Simulation summary

Calculations on RbCo3O6 (C2/m) with PBEsol+SOC yield a magnetic moment of 0.20 μB per atom.